Computed values

ordered LaI₁.₅Cl₁.₅ (P6̄) by r2SCAN -> G 15 GPa, E 39 GPa
Zn₂CoCe (Cmcm) by r2SCAN (remark: the magnetic order is undecided) -> magnetic moment per atom 0.01 μB per atom
Hg₃CuSe₄ (I4̄2m) by Meep, on r2SCAN -> WGP ER (λ = 193 nm) 29.1 dB, pass-axis transmittance of the wire grid at 193 nm 28 %
Pt₃S₄ (R3̄m) by the Boltzmann equation for a metal (r2SCAN, scaled by Ziman's formula, with PBEsol's spin-orbit correction) -> r2SCAN Ziman electron-phonon resistivity at 77 K, SOC-corrected where applicable 6.99 μΩ-cm
AgCuCdSnSe4 (I-4) by HSE06 -> calculated electronic band gap 0.61 eV
Tl₃SbBr₆ (P2₁/c) by HSE06+D3 -> calculated minimum vertical gap between the valence and conduction bands 2.35 eV, calculated SOC-corrected band gap 1.94 eV, mass density 5.70 g/cm^3, signed distance to the hull of all other phases (positive above) 20 meV/atom
Ti₃Se₄ (P6₃/m) by r2SCAN -> bulk modulus K 56 GPa
AlPt₅P (P4/mmm) by r2SCAN -> formation enthalpy -0.66 eV atom⁻¹
bromine nitrate (P2₁2₁2₁) by r2SCAN+D4 -> highest Γ-point phonon frequency without LO–TO splitting 1607 cm-1, integrated intensity of the strongest Raman mode normalized to the total spectral area 32 %
Sc₃CAs (Cmcm) by r2SCAN+rVV10 -> largest local moment 0.13 μB, magnetisation μ0M 0.00 T, magnitude of the spin polarisation of the Fermi-level density of states 0.00 %
AlCdGd₃S₇ (P6₃), temperature: 300 by HSE06 (remark: without scattering by spins) -> lattice thermal conductivity along the most conductive direction at room temperature from the Boltzmann transport equation with HSE06 1.79 W/mK, average lattice thermal conductivity without isotope scattering at room temperature from the Boltzmann transport equation using HSE06 1.42 W/mK, lattice thermal conductivity along the a axis at room temperature from the Boltzmann transport equation with HSE06 1.22 W/mK, κ_lat along the b axis at room temperature from the phonon Boltzmann equation in HSE06 1.22 W/mK, HSE06 κph(300 K) along the crystallographic c axis from the Peierls–Boltzmann equation 1.79 W/mK
4H-tin diselenide (P6₃mc) by optB86b-vdW -> magnetic moment per atom 0.00 μB per atom
Pb₂UO₁₀P₂ (P1̄) by r2SCAN -> bulk modulus K 45 GPa
τ-manganese aluminum by r2SCAN+DMFT at 600 K with a fixed double counting -> relative change in ρ at one-tenth of the assumed scattering rate 7 %, DMFT-calculated S²/ρ in the PM phase at 600 K 0.0 μW/(cm K²), paramagnetic DMFT electronic thermal conductivity at 600 K 9.6 W/mK
CaAs₂P(1 0 1̄) surface (P1̄) by r2SCAN -> γ_surf 0.67 J m⁻²
Ca₂BiO₆As (Cmc2₁) by r2SCAN+rVV10 -> formation enthalpy -2.36 eV atom⁻¹